Calculations on ScZnSi [P6_3/mmc] with r2SCAN meta-GGA yield an electric field gradient V_zz at Zn of 3.13 ×10²¹ V/m², a (V_xx − V_yy)/V_zz at the Zn site of 0.00, a Zn NQCC (absolute value) of 9.22 MHz, a highest zero-field quadrupole resonance frequency of the Zn nuclei of 2.77 MHz and an electric field gradient V_zz at Si of 0.03 ×10²¹ V/m².

With r2SCAN meta-GGA, we obtain for Sc2IrPd [P4/mmm] a DOS(E_F) (with SOC) of 0.41 per eV per atom.